DFT results

Compound  Symmetry  Case  Method  Calculated band-gap energy [eV]
Ag3C6KN6Zn  P312  -  DSH  5.82
Ge2MoSi4Ta2  C2  under 6 GPa  N12  0.00